Calculated properties

Crystal & System & Method & Result \\
\hline
first transition state in the aqueous oxidation of the Si-Sb bond of SiH2(OH)-SbH2 (a cluster model of antimony-doped silicon) by HO2⁻ & 3 further explicit waters, etchant at 1 mol/L, multistep oxidation; at this point: Si-O forms & ωB97M-V/SMD//B3LYP-D4 & bond order (Wiberg) of the Si–Sb linkage to the departing fragment 0.97; IAO charge on the central Si atom 0.86 e; IAO partial charge of the leaving antimony atom 0.17 e; Wiberg bond order (WBO) of the forming silicon–oxygen bond 0.13 \\
the first transition state in the aqueous oxidation of the Si-Sb bond of SiH2(OH)-SbH2 (a cluster model of antimony-doped silicon) by peracetic acid & 3 further explicit waters, etchant at 1 mol/L, multistep oxidation; at this point: Sb-O forms and O-O breaks & ωB97M-V/SMD//B3LYP-D4 & bond order (Wiberg) of the Si–Sb linkage to the departing fragment 0.95; IAO charge on the central Si atom 0.86 e; IAO partial charge of the leaving antimony atom 0.32 e \\